Calculated properties

According to r2SCAN shifted to the HSE06 gap, BaCuCrSe3 [P21/m] has a 589 nm refractive index along an indicatrix axis inclined at 23° to a of 3.16, a refractive index n along [010] at λ = 589 nm of 3.37 and a principal index of refraction at λ = 589 nm with vibration direction 41° from c of 3.59. According to r2SCAN+U+rVV10 shifted to the HSE06 gap, triclinic Br₈Co₂RbTl [P-1, no. 2] has a principal refractive index at 589 nm (47° from b) of 1.94, a 589 nm refractive index along an indicatrix axis inclined at 32° to a of 2.29 and a principal index of refraction at λ = 589 nm with vibration direction 37° from c of 2.57. At the r2SCAN+rVV10 shifted to the HSE06 gap level, monoclinic C₁₁H₁₈O₃S₂ [P2₁, no. 4] shows a principal index of refraction at λ = 589 nm with vibration direction 19° from c of 1.68, a refractive index n along [010] at λ = 589 nm of 1.69 and a 589 nm refractive index along an indicatrix axis inclined at 29° to a of 1.71. According to r2SCAN shifted to the HSE06 gap, monoclinic Ge₂Na₆S₇ [C2/c, no. 15] has a 589 nm refractive index along an indicatrix axis inclined at 47° to a of 2.08, a principal index of refraction at λ = 589 nm with vibration direction 32° from c of 2.09 and a refractive index n along [010] at λ = 589 nm of 2.10. According to r2SCAN+rVV10 shifted to the HSE06 gap, monoclinic C₆H₄BO₂Br [C2/c, no. 15] has a refractive index n for 589 nm light polarised almost normal to the a–b plane of 1.55, a 589 nm refractive index along an indicatrix axis inclined at 6° to a of 1.86 and a refractive index n along [010] at λ = 589 nm of 2.02. According to r2SCAN shifted to the HSE06 gap, hexagonal AgBiCdF₆ [P-6, no. 174] has a refractive index perpendicular to the c axis at 589 nm of 1.79 and a refractive index n in the crystallographic c direction at λ = 589 nm of 1.81. At the r2SCAN shifted to the HSE06 gap level, Cu2ZnO4 [I41/a] shows a refractive index perpendicular to the c axis at 589 nm of 4.50 and a refractive index n in the crystallographic c direction at λ = 589 nm of 4.21. According to r2SCAN+U shifted to the HSE06 gap, hexagonal Mn₃O₈Ti [P6₃mc, no. 186] has a refractive index perpendicular to the c axis at 589 nm of 2.67 and a refractive index n in the crystallographic c direction at λ = 589 nm of 2.53. According to r2SCAN shifted to the HSE06 gap, monoclinic Cu₂HgSSe₃Si [Cm, no. 8] has a n (λ = 589 nm, E nearly ⊥ bc) of 3.13, a principal index of refraction at λ = 589 nm with vibration direction 10° from c of 3.19 and a refractive index n along [010] at λ = 589 nm of 3.32. At the r2SCAN shifted to the HSE06 gap level, triclinic MoNb₂O₈ [P1, no. 1] shows a 589 nm refractive index along an indicatrix axis inclined at 21° to a of 2.19, a principal index of refraction at λ = 589 nm with vibration direction 33° from c of 2.27 and a principal refractive index at 589 nm (30° from b) of 2.34. At the r2SCAN+rVV10 shifted to the HSE06 gap level, monoclinic S₃Se₃Zr₂ [Pm, no. 6] shows a n(589 nm, E ⊥ ab) of 3.01, a refractive index n along [010] at λ = 589 nm of 3.27 and a refractive index along the a axis at 589 nm of 3.47. According to r2SCAN shifted to the HSE06 gap, tetragonal magnesium germanium phosphide [P-4m2, no. 115] has a refractive index perpendicular to the c axis at 589 nm of 2.98 and a refractive index n in the crystallographic c direction at λ = 589 nm of 3.25. At the r2SCAN shifted to the HSE06 gap level, Li2EuHfF8 [I-4] shows a refractive index perpendicular to the c axis at 589 nm of 1.54 and a refractive index n in the crystallographic c direction at λ = 589 nm of 1.57. According to r2SCAN+rVV10 shifted to the HSE06 gap, rhombohedral BiCl₆Cu₂Rb [R-3, no. 148] has a refractive index perpendicular to the c axis at 589 nm of 1.99 and a refractive index n in the crystallographic c direction at λ = 589 nm of 1.81. At the r2SCAN+U+rVV10 shifted to the HSE06 gap level, triclinic Br₈Fe₂KNi [P1, no. 1] shows a principal index of refraction at λ = 589 nm with vibration direction 38° from c of 2.11, a 589 nm refractive index along an indicatrix axis inclined at 54° to a of 2.13 and a principal index of refraction at λ = 589 nm with vibration direction 52° from c of 2.16. According to r2SCAN shifted to the HSE06 gap, rhombohedral Al₂H₈KNa [R-3m, no. 166] has a refractive index perpendicular to the c axis at 589 nm of 1.67 and a refractive index n in the crystallographic c direction at λ = 589 nm of 1.65. At the r2SCAN+U shifted to the HSE06 gap level, tetragonal potassium chromium trifluoride [I4/mcm, no. 140] shows a refractive index perpendicular to the c axis at 589 nm of 1.64 and a refractive index n in the crystallographic c direction at λ = 589 nm of 1.49. According to r2SCAN+rVV10 shifted to the HSE06 gap, monoclinic bromotrifluoromethane [P2₁/c, no. 14] has a principal index of refraction at λ = 589 nm with vibration direction 38° from c of 1.48, a refractive index n along [010] at λ = 589 nm of 1.57 and a 589 nm refractive index along an indicatrix axis inclined at 15° to a of 1.58. At the r2SCAN shifted to the HSE06 gap + spin-orbit coupling level, K2Hg2PtCl8 [C2/m] shows a refractive index n along [010] at λ = 589 nm of 1.87, a principal index of refraction at λ = 589 nm with vibration direction 17° from c of 1.88 and a 589 nm refractive index along an indicatrix axis inclined at 35° to a of 2.07. At the r2SCAN+rVV10 shifted to the HSE06 gap level, monoclinic Ba₂LaLiTe₄ [P2/m, no. 10] shows a 589 nm refractive index along an indicatrix axis inclined at 44° to a of 2.84, a refractive index n along [010] at λ = 589 nm of 2.86 and a principal index of refraction at λ = 589 nm with vibration direction 25° from c of 2.95. Experimentally, Ba2Si3O8 (P21/c) has a refractive index of 1.645 (at 589 nm, greatest principal value). At the r2SCAN shifted to the HSE06 gap level, Ba2Si3O8 [P21] shows a refractive index n along [010] at λ = 589 nm of 1.63, a n (λ = 589 nm, E nearly ⊥ bc) of 1.63 and a principal index of refraction at λ = 589 nm with vibration direction 4° from c of 1.65. At the r2SCAN shifted to the HSE06 gap level, orthorhombic InNOZn [Pmc2₁, no. 26] shows a refractive index along the a axis at 589 nm of 2.28, a refractive index n along [010] at λ = 589 nm of 2.38 and a refractive index n in the crystallographic c direction at λ = 589 nm of 2.54. According to r2SCAN shifted to the HSE06 gap, CsMnIO6 [P312] has a refractive index perpendicular to the c axis at 589 nm of 1.98 and a refractive index n in the crystallographic c direction at λ = 589 nm of 1.81. According to r2SCAN shifted to the HSE06 gap, Sr3ZnNb2O9 [P-3m1] has a refractive index perpendicular to the c axis at 589 nm of 2.13 and a refractive index n in the crystallographic c direction at λ = 589 nm of 2.11.